Calculations on the gas-phase reaction Hf(OH)(OMe)3 → Hf(OMe)3 + OH with CCSD(T)//PBE0-D3(BJ) (remark: not checked against measurements) yield a bond dissociation energy at 298 K (as an enthalpy) of 540.7 kJ/mol.

Calculations on the gas-phase reaction CuI2 → CuI + I with CCSD(T)//PBE0-D3(BJ) (remark: spin-orbit coupling is treated only roughly; a large T1 diagnostic; the program warned about an electronic state) yield a bond dissociation energy at 298 K (as an enthalpy) of 141.8 kJ/mol.

Calculations on the gas-phase reaction SiF(NMe2)3 → SiF(NMe2)2 + NMe2 with CCSD(T)//PBE0-D3(BJ) (remark: not checked against measurements) yield a bond dissociation energy at 298 K (as an enthalpy) of 426.7 kJ/mol.

Calculations on the gas-phase reaction Ti(nPr)4 → Ti(nPr)3 + nPr with ωB97M-V//PBE0-D3(BJ) yield a bond dissociation energy at 298 K (as an enthalpy) of 244.5 kJ/mol, a ΔGr at 298 K and 1 bar of 188 kJ/mol, a ΔGr at 500 K and 1 bar of 148 kJ/mol and a ΔGr at 700 K and 1 bar of 108 kJ/mol.

Calculations on the gas-phase reaction SiF3(OSiMe3) → SiF3 + OSiMe3 with r2SCAN-D4//PBE0-D3(BJ) (remark: not checked against measurements) yield a bond dissociation energy at 298 K (as an enthalpy) of 576.4 kJ/mol.

Calculations on the gas-phase reaction PbBr3 → PbBr2 + Br with ωB97M(2)//PBE0-D3(BJ) yield a bond dissociation energy at 298 K (as an enthalpy) of 73.6 kJ/mol.

Calculations on the gas-phase reaction SF → S + F with ωB97M(2)//PBE0-D3(BJ) (remark: not checked against measurements) yield a bond dissociation energy at 298 K (as an enthalpy) of 349.2 kJ/mol.

With PBE0-D3(BJ), we obtain for the gas-phase reaction Sn(NEtMe)2 → Sn(NEtMe) + NEtMe (remark: not checked against measurements) a bond dissociation energy at 298 K (as an enthalpy) of 236.8 kJ/mol and a reaction entropy ΔSr (298 K, 1 bar) of 206 J/(mol K).